formula, space group, case, measured, functional, theoretical band gap Eg [eV]
AlAuGa, -, "slab cut parallel to the (110) plane, about 11 Å thick", -, DFT (PBEsol), 0.00
hafnium dioxide (HfO2), P42/nmc, "(100) facet, 14.1 Å film", HfO2 (phase not stated): band gap = 6.0 eV (gate dielectric), HSE06@PBE, 5.38